Computed values

| compound | space group | system | theory | remark | result | measured |
|---|---|---|---|---|---|---|
| bcc Fe | Im-3m | +2.4% uniaxial strain along [001] | DFT (PBEsol) | - | density of states N(E) averaged over approximately EF ± 0.2 eV 0.958 states/eV per atom; average band velocity magnitude at EF 4.099 10⁵ m/s; spin polarisation of the electronic states near the Fermi level 44.83 %; maximum local spin moment 2.096 μ_B; E_strain 4.132 meV atom⁻¹ | unstrained Fe (bcc, Im-3m): ordered moment 2.2 μB (for Fe, 0 K, neutron diffraction) |
| TaNbC | P3m1 | biaxial ε∥ = +3%, (10-10) plane | DFT (r2SCAN) | - | c 15.34 Å; mass density 10.92 g/cc; average nearest-neighbour interatomic distance 2.173 Å; shortest bond length from Nb to its first coordination sphere 2.184 Å; longest center-to-vertex distance in the Nb coordination polyhedron 2.245 Å; lattice strain perpendicular to the (10-10) planes -2.193 % | - |
| 6R-tantalum diselenide | - | initial structure: R3m, variant 2 | PBE+D3(BJ) | - | mass density 8.958 g/cc; average nearest-neighbour interatomic distance 2.593 Å; lattice parameter a 3.433 Å; c 36.92 Å; smallest separation between any tantalum atom and another atom 2.591 Å | a = 3.46, c = 37.9 Å (6R, phase reported at Ta excess x 0.03-0.25); TaSe2 (2H, P63/mmc): density 8.66 g/cm³ |
| CoZnO2 | P3m1 | +1.5% biaxial strain in the (0001) plane | DFT (PBE) | not the ground state | lattice parameter a 3.289 Å; c 5.238 Å; mass density 5.288 g/cc; average nearest-neighbour interatomic distance 1.993 Å; shortest bond length from O to its first coordination sphere 1.988 Å; longest center-to-vertex distance in the O coordination polyhedron 2.011 Å | - |
| OsSbS | P21/c | under uniaxial strain of +3% in the [100] direction | DFT (LDA) | - | electron effective mass m* 0.71 m0 | - |
| PbGe2SiO8 | Cmm2 | - | DFT (PBE) | - | electron effective mass m* 0.20 m0 | - |
| strontium digallide | P6/mmm | - | DFT (PBEsol) | - | volume per atom 25 Å^3/atom | - |
| phosphorus | Cmce | 1 GPa | DFT (LDA) | - | wavenumber of the lowest-lying optical phonon at the Brillouin zone centre (negative if imaginary) 69.97 cm-1 | - |
| lead iron tantalate | Fm-3m | - | DFT (PBEsol) | doubtful: the run may have ended in a false, metastable or unconverged electronic or spin state | calculated bandgap energy 0.0 eV | - |
| Cd3Be3SSe5 | P3m1 | - | DFT (PBE) | - | mass density 4.846 g/cc; average nearest-neighbour interatomic distance 2.345 Å; lattice parameter a 3.949 Å; c 20.07 Å; mean distance between the beryllium site and the 4 closest atoms 2.330 Å | - |
| ordered Pt2Ge1.5Si1.5 | P-6m2 | under uniaxial strain of +1% in the [11-20] direction | DFT (PBE) | - | density of states N(E) averaged over approximately EF ± 0.2 eV 0.355 states/eV per atom; E_strain 0.323 meV atom⁻¹; σ (uniaxial, tension positive) 0.696 GPa | - |
| KMgScN2 | P-4m2 | +2.4% [001] uniaxial strain, lateral dimensions fixed | PBE+rVV10L | without LO-TO splitting | maximum zone-center phonon frequency (no LO-TO splitting) 490 cm-1 | - |
| InGa2AlO6 | R3 | R3 order with 50% unlike pairs | MACE-MPA-0 (machine-learned potential) | - | ΔHf -2.2 eV per atom | - |
| Pb2RuSnO6 | I4/m | - | DFT (PBEsol) | - | lattice parameter a 5.603 Å; c 8.188 Å; mass density 9.433 g/cc; average nearest-neighbour interatomic distance 2.114 Å | - |
| InGaAsSb | Pmm2 | - | PBEsol+D3(BJ) | - | volume per atom 27 Å^3/atom | - |
| ordered Ta0.5Nb0.5Mn2 | F-43m | - | LDA (VWN) | - | density of states N(E) averaged over approximately EF ± 0.2 eV 1.712 states/eV per atom; maximum local spin moment 0.000 μ_B | - |